Simulation summary

DD-PBE0 on HSE06 geometries gives Te on O's site in monoclinic HfO2 in P21/c (charge +1, spin 1/2, on the O site with 3 Hf at a mean 2.08 Å, about C1 symmetry, nucleus: Hf with 6 O at 2.02 to 2.26 Å and 1 Te at 2.93 Å, 2.93 Å from the atom with the most spin) (remark: this charge is never the stable one) a Voronoi spin population of the atom of 0.024 electrons.